DFT results

When SrNb$_2$O$_6$ (space group P-31m, #162) (-2.4% biaxial strain in (0001), no Poisson relaxation) is calculated with DFT-HSE06 (remark: doubtful: two programs disagree under PBEsol), the E(ε) − E(0) is 21.35 meV per atom.
We ran DFT (LDA) on Na$_2$CO$_3$ (space group P6$_3$/mmc, #194) (biaxial ε$_∥$ = -1.5%, (0001) plane) and found that its E(ε) − E(0) is 2.535 meV per atom and its average of the two in-plane principal stresses (tension taken as positive) is -2.401 GPa.
We ran DFT-PBEsol on La$_2$InO$_2$ (space group I4/mmm, #139) (biaxial ε$_∥$ = -1.6%, (001) plane) and found that its E(ε) − E(0) is 3.126 meV per atom and its average of the two in-plane principal stresses (tension taken as positive) is -1.151 GPa.
When SrCuSeF (space group P4/nmm, #129) (biaxial ε$_∥$ = -0.75%, (001) plane) is calculated with CHGNet 0.3.0 (machine-learned potential), the E(ε) − E(0) is 0.410 meV per atom and the average of the two in-plane principal stresses (tension taken as positive) is -0.472 GPa.
We ran DFT-HSE06 on Ba$_3$Mg$_3$In$_2$Ga (space group P-62m, #189) (biaxial ε$_∥$ = +3%, (11-20) plane) (remark: doubtful) and found that its E(ε) − E(0) is 7.539 meV per atom.
We ran SevenNet-0+D3(BJ) (machine-learned potential) on orthorhombic SiS$_2$ (biaxial ε$_∥$ = -4.5%, (010) plane) and found that its E(ε) − E(0) is 15.09 meV per atom and its average of the two in-plane principal stresses (tension taken as positive) is -2.366 GPa.
We ran PET-OMat-S (machine-learned potential) on L12 PdCu3 (space group Pm-3m) (-0.75% uniaxial strain along [110]) and found that its E(ε) − E(0) is 0.371 meV per atom and its uniaxial tensile stress (negative in compression) is -1.250 GPa.
We ran DFT-PBEsol on Hf$_2$TiPd$_4$P$_4$ (space group Pm, #6) (uniaxial [001] strain of -1.5%) and found that its E(ε) − E(0) is 2.686 meV per atom and its uniaxial tensile stress (negative in compression) is -3.611 GPa.
We ran MACE-MPA-0+D3(BJ) (machine-learned potential) on Ga2SiSe (space group I-42d) (+1.5% shear strain between [100] and [001]) and found that its E(ε) − E(0) is 0.451 meV per atom and its stress in shear is 0.424 GPa.
When La2CdPtO6 (space group R-3) (-2.4% uniaxial strain along [1-100]) is calculated with PET-OMAD-S+D3(BJ) (machine-learned potential), the E(ε) − E(0) is 2.938 meV per atom and the uniaxial tensile stress (negative in compression) is -3.200 GPa.
We ran r2SCAN+rVV10 on CsCl-type CoSi (space group Pm-3m) (-3% biaxial strain in the (001) plane) (remark: doubtful) and found that its E(ε) − E(0) is 11.44 meV per atom.
We ran DFT-PBEsol on Ba2ZnBi2 (space group Ibam) (-1.2% uniaxial strain along [010]) and found that its E(ε) − E(0) is 1.168 meV per atom and its uniaxial tensile stress (negative in compression) is -0.818 GPa.
We ran GFN1-xTB (tight binding) on Si (space group Ia-3) (+2.4% uniaxial strain along [001]) and found that its E(ε) − E(0) is 4.434 meV per atom and its uniaxial tensile stress (negative in compression) is 2.893 GPa.
When NiAs-type AlAs (biaxial ε$_∥$ = -1%, (0001) plane) is calculated with GFN1-xTB (tight binding) (remark: doubtful: it relaxed to a cell whose proportions differ from the given one's by over 8%), the E(ε) − E(0) is 1.868 meV per atom and the average of the two in-plane principal stresses (tension taken as positive) is -1.539 GPa.
We ran DFT-PBEsol on Li$_{10}$SiP$_2$Se$_{12}$ (space group P4$_2$mc, #105) (uniaxial [100] strain of -0.5%) and found that its E(ε) − E(0) is 0.046 meV per atom and its uniaxial tensile stress (negative in compression) is -0.137 GPa.
When Pb$_2$SnS$_3$ (space group Pmmn, #59) (biaxial ε$_∥$ = -1%, (001) plane) is calculated with PET-OMAD-S (machine-learned potential), the E(ε) − E(0) is 2.396 meV per atom and the average of the two in-plane principal stresses (tension taken as positive) is -1.562 GPa.
We ran DFT-r2SCAN on RhSb2 (space group P21/c) (+2.4% uniaxial strain along [100], other dimensions held) and found that its E(ε) − E(0) is 7.477 meV per atom and its uniaxial tensile stress (negative in compression) is 4.499 GPa.
When zircon-type ScVO$_4$ (+3% biaxial strain in (110), no Poisson relaxation) is calculated with MACE-MPA-0 (machine-learned potential), the E(ε) − E(0) is 21.68 meV per atom and the average of the two in-plane principal stresses (tension taken as positive) is 8.827 GPa.
We ran Stillinger-Weber (force field) on CdZn$_6$Se$_7$ (space group R3m, #160) (biaxial ε$_∥$ = -0.75%, (0001) plane) and found that its E(ε) − E(0) is 0.985 meV per atom and its average of the two in-plane principal stresses (tension taken as positive) is -0.889 GPa.
We ran mBEEF on RbKCdO2 (space group I4mm) (+1.5% biaxial strain in the (001) plane) and found that its E(ε) − E(0) is 1.068 meV per atom and its average of the two in-plane principal stresses (tension taken as positive) is 0.591 GPa.
When In$_2$GaAs$_3$ (space group C2/m, #12) (biaxial ε$_∥$ = -1%, (001) plane) is calculated with SevenNet-0 (machine-learned potential) (remark: doubtful: this method may have relaxed the cell to another structure than the given one), the E(ε) − E(0) is 1.186 meV per atom and the average of the two in-plane principal stresses (tension taken as positive) is -0.840 GPa.
When C$_2$H$_7$N$_3$O$_2$ (space group P-1, #2) (biaxial ε$_∥$ = +2.4%, (010) plane) is calculated with MACE-MPA-0+D3(BJ) (machine-learned potential), the E(ε) − E(0) is 0.867 meV per atom and the average of the two in-plane principal stresses (tension taken as positive) is 0.563 GPa.
We ran DFT-PBEsol on InAl3N4 (space group Pm) (+2% biaxial strain in the (001) plane) and found that its E(ε) − E(0) is 9.620 meV per atom and its average of the two in-plane principal stresses (tension taken as positive) is 6.652 GPa.
When Au$_3$Cu (space group Pmmn, #59) (+1.6% biaxial strain in (001), no Poisson relaxation) is calculated with SevenNet-l3i5 (machine-learned potential), the E(ε) − E(0) is 7.108 meV per atom and the average of the two in-plane principal stresses (tension taken as positive) is 4.068 GPa.